Simulation summary

r²SCAN gives Nb4FeSi in #124 a shear modulus of 99 GPa and a Young's modulus of 252 GPa.

r²SCAN gives BaPt2Sn2 in #11 a shear modulus of 26 GPa and a Young's modulus of 72 GPa.

r2SCAN+rVV10 predicts that TlBSe3 in #9 has a shear modulus of 13 GPa and a Young's modulus of 34 GPa.

r²SCAN gives Nb2MnFe3 in P63/mmc a shear modulus of 90 GPa and a Young's modulus of 229 GPa.

r²SCAN predicts that rhombohedral perovskite LaCuO3 has a shear modulus of 69 GPa and a Young's modulus of 183 GPa.

r²SCAN gives LiAl(CN2)2 in #60 a shear modulus of 48 GPa and a Young's modulus of 125 GPa.

r²SCAN gives ScHf3N in #31 a shear modulus of 69 GPa and a Young's modulus of 173 GPa.

r²SCAN predicts that Re3Ni4 in I4/mmm has a shear modulus of 127 GPa and a Young's modulus of 333 GPa.

r²SCAN predicts that SrLa2Te4 in #122 has a shear modulus of 25 GPa and a Young's modulus of 63 GPa.

PBEsol predicts that YMoC2 in Pnma has a shear modulus of 114 GPa and a Young's modulus of 290 GPa.

PBEsol gives beta-Nb2N in #162 a shear modulus of 140 GPa and a Young's modulus of 360 GPa.

r²SCAN predicts that Li3PrS3 in R-3 has a shear modulus of 29 GPa and a Young's modulus of 72 GPa.

r²SCAN gives Ag2ZnSiTe4 in I-4 a shear modulus of 17 GPa and a Young's modulus of 46 GPa.

PBEsol gives MgBe2Te3 in Imm2 a shear modulus of 25 GPa and a Young's modulus of 65 GPa.

r²SCAN gives Y2Cu2Hg in #65 a shear modulus of 29 GPa and a Young's modulus of 78 GPa.

r²SCAN predicts that Dy3Ni7Be2 in #166 has a shear modulus of 64 GPa and a Young's modulus of 167 GPa.